DFT results

## TiNbSi4 (space group Amm2)
PBEsol results
heat of formation: -0.59 eV/atom